DFT results

crystal; space group; functional; remark; result; lab value
CsSn6Te8; C2/m; r2SCAN+rVV10; -; V/N 36.0 Å^3/atom; -
Ho2ZnSb4; P-4m2; DFT-r2SCAN; -; "r2SCAN superconducting coherence length in the clean limit 3322 nm; r2SCAN London penetration depth λ_L in the clean limit 49 nm; λ⟨ω²⟩ (r2SCAN) 65 meV²; r2SCAN logarithmically averaged phonon energy ħω_log 9.9 meV"; -
C2CdK2O6; R-3m; BSE on r2SCAN; -; "C K-edge XLD 25.40 Mb; BSE depth of the lowest-energy C K-edge XAS peak below the CBM 3.9 eV"; -
TbVO4; I41/amd; DFT-HSE06; 4f levels left out; calculated energy gap 4.49 eV; -
B27 SiTi; -; DFT-r2SCAN; -; electron-phonon resistivity at 300 K 20.9 uOhm cm; resistivity 63 μΩ cm (298 K)
Be3Ta2Zn; P63/mmc; r2SCAN+rVV10; -; "calculated density 10.37 g/cm3; energy relative to the most stable decomposition products 20 meV/atom; cohesion energy 5.21 eV per atom; total density of states (TDOS) at E_F 0.49 per eV per atom"; -
AlAsGa2Se3; Cm; Boltzmann equation in r2SCAN; -; "wave-like tunneling fraction of the lattice thermal conductivity at 300 K from the Boltzmann transport equation with r2SCAN 0.47 %; lattice thermal conductivity anisotropy ratio κ_max/κ_min at 300 K (BTE, r2SCAN) 2.39; lattice contribution to the thermal conductivity along the least conducting axis at 300 K, calculated by solving the BTE with the r²SCAN functional 6.29 W/(m·K); r2SCAN BTE mode-averaged phonon linewidth normalized by frequency at 300 K 0.68 %; isotropic average of the lattice thermal conductivity at 300 K at the r2SCAN level 9.9 W/(m·K)"; -
Rb3Ag3P2; R-3m; strained cells' stresses (r2SCAN+rVV10); -; longitudinal elastic constant supplied to AMSET 44 GPa; -
C3Te2Y6; R-3m; DFT-r2SCAN; -; K_0 77 GPa; -
C2NO2Y6; C2/m; DFT-HSE06; "without scattering by electrons; metallic, and in good metals electrons carry most of the heat; the lattice part leaves out scattering by electrons, so may be too high"; "300 K lattice thermal conductivity (LTC) along a from the Peierls–Boltzmann equation using HSE06 8.55 W/(m·K); HSE06-BTE κ_l ∥ b at 300 K 8.19 W/(m·K); phonon thermal conductivity along c at 300 K from Boltzmann transport calculations with the HSE06 hybrid functional 6.53 W/(m·K); direction-averaged LTC in the isotopically pure limit at 300 K (phonon BTE at the HSE06 level) 7.65 W/(m·K); κ_ph at 300 K along the most thermally conductive direction, from the BTE at the HSE06 level 8.55 W/(m·K)"; -
Hg2S3Zn; Cmc21; DFT-r2SCAN; -; E_form -0.46 eV per atom; -
Na2O4PtZn; P2/m; Boltzmann equation in r2SCAN; -; "wave-like tunneling fraction of the lattice thermal conductivity at 300 K from the Boltzmann transport equation with r2SCAN 2.77 %; lattice thermal conductivity anisotropy ratio κ_max/κ_min at 300 K (BTE, r2SCAN) 3.36; lattice contribution to the thermal conductivity along the least conducting axis at 300 K, calculated by solving the BTE with the r²SCAN functional 4.53 W/(m·K); r2SCAN BTE mode-averaged phonon linewidth normalized by frequency at 300 K 1.94 %; Tr(κ_L)/3 at 300 K from DFT (r2SCAN) and the Boltzmann transport equation 8.77 W/(m·K)"; -